DFT results

formula	space group	functional	B0 [GPa]
CsK2Mn3(P2O7)2Cl	P2/c	r2SCAN+U	44
monoclinic Mg3RhGa3	C2/m, no. 12	r²SCAN	61